First-principles data

SnMg2GeO6 (R3) by rigid-ion Morse (force field) -> arithmetic mean of the Voigt and Reuss shear moduli 86.60 GPa, Hill Young's modulus E_H 222.9 GPa, elastic stiffness constant C11 298.6 GPa, elastic stiffness constant C12 122.8 GPa, elastic stiffness constant C13 103.0 GPa, elastic stiffness constant C33 317.0 GPa
Fe6Nd3Li2 (Im-3m) by PBE -> average volume per atom 17 Å³ per atom
Au by r2SCAN -> density of states within about 0.2 eV of the Fermi energy 0.272 states/eV per atom, mean Fermi speed 14.16 10⁵ m/s, Drude plasma energy ħω_p averaged over directions 9.118 eV, direction-averaged ρλ 8.528 10⁻¹⁶ Ω m²; vs measured: plasma energy 8.6 eV (Drude model)
ThCr2Si2-type BaRu2As2 (I4/mmm), -0.75% biaxial strain in the (001) plane by PET-MAD-S 1.6 (machine-learned potential) -> elastic strain energy 1.241 meV per atom, average in-plane stress (tensile positive) -1.239 GPa
Ni9Pt2Mn (P4/mmm) by PET-OMat-S (machine-learned potential) -> arithmetic mean of the Voigt and Reuss shear moduli 86.53 GPa, Hill Young's modulus E_H 225.6 GPa, elastic stiffness constant C11 263.5 GPa, elastic stiffness constant C12 157.5 GPa, elastic stiffness constant C13 154.4 GPa, elastic stiffness constant C33 260.7 GPa
HfZr3S8 (R-3m) by PBE (remark: doubtful: it includes the strain energy of another functional's geometry) -> ΔE_f -1.3 eV per atom
InGaYN3 (P3m1) by PBE+rVV10L -> average volume per atom 12 Å³ per atom
ZrHfBa2O6 (P4/mmm), -1.6% biaxial strain in the (110) plane by PBEsol -> theoretical band gap 3.2 eV